First-principles data

LaCo2Al9 intermetallic (#141) by r²SCAN => C_abs/V of a small sphere in water (400–700 nm) 12 μm²/μm³, C_abs/V of a small sphere in water (700–1350 nm) 3.9 μm²/μm³
Bi2Y6AsTe3 (#12) by r2SCAN+rVV10 => minimum yttrium–arsenic bond distance d_min 2.82 Å, minimum yttrium–tellurium bond distance d_min 3.05 Å, minimum yttrium–bismuth bond distance d_min 3.06 Å
Tl2Ag2HgF6 (thallium silver mercury fluoride) (#12) by r2SCAN with spin–orbit coupling => spin splitting ΔEVB 0.00 meV, valence-band linear Rashba/Dresselhaus spin-splitting coefficient 0.00 eV Å, spin splitting of the conduction band 0.00 meV, SOC-induced spin-splitting parameter α (conduction band) 0.00 eV Å
CsTlPu2Cl8 (P2/m) by r2SCAN+rVV10 => magnitude of the spin contribution to the plutonium magnetic moment in the presence of SOC 4.50 μB
Mg15Si (magnesium silicide) (#187) by r²SCAN => average QTAIM atomic volume of Mg 13.9 Å^3, average QTAIM atomic volume of Si 46.4 Å^3
HfNiAu intermetallic (#107) by r²SCAN => mean atomic volume 16 A^3/atom
MgZr3C (Cmcm) by r²SCAN => width of the photon-energy range with hyperbolic dispersion 0.00 eV, average interband ε₂ between 800 and 2500 nm 29
ReAg3Br2F6 (#12) by r²SCAN => magnitude of the spin contribution to the rhenium magnetic moment in the presence of SOC 0.90 μB
MgPtZn intermetallic (#74) by r²SCAN => perceptual lightness L* 83, CIE 1976 a* coordinate 0.00, b* value 9, CIELAB chroma C* 9
Ge2Te3 (#166) by r2SCAN+rVV10 => interband contribution to ε2 at 0.5 eV 42, interband contribution to ε2 at 0.75 eV 29, interband contribution to ε2 at 1 eV 18, interband contribution to ε2 at 1.25 eV 21, interband contribution to ε2 at 1.5 eV 18, interband contribution to ε2 at 2 eV 14
CsK5O (cesium potassium oxide) (#15) by r²SCAN => average QTAIM atomic volume of Cs 57.0 Å^3, average QTAIM atomic volume of K 65.8 Å^3, average QTAIM atomic volume of O 23.5 Å^3
ScTi3Pd12 (P4/mmm) by r²SCAN => shear modulus μ 92.3 GPa, tensile modulus 238 GPa, Poisson's ratio σ 0.29, ρ_calc 10.2 g/cm3, bulk modulus of elasticity 188 GPa, universal elastic anisotropy (AU) 0.33
SrCdO2H2Cl2 (#156) by r2SCAN+rVV10 => energy separation between the two highest valence bands 0.08 eV
Ra3Tc2O7 (radium technetium oxide) (#139) by r²SCAN => principal EFG component Vzz at the Tc site -5.00 ×10²¹ V/m², EFG asymmetry (Tc) 0.00, size of the Tc NMR quadrupolar coupling CQ 15.6 MHz, highest Tc NQR frequency 2.60 MHz
Ba2AuAs3 (barium gold arsenide) (#69) by r2SCAN+rVV10 => Ba 5d partial density of states at the Fermi level per eV per Ba atom 0.16, Au 5d partial density of states at the Fermi level per eV per Au atom 0.060, As 4s partial density of states at the Fermi level per eV per As atom 0.049, As 4p partial density of states at the Fermi level per eV per As atom 0.41
La2Au4Ge3Bi (P-4m2) by r²SCAN => density of states at the Fermi level 0.34 per eV per atom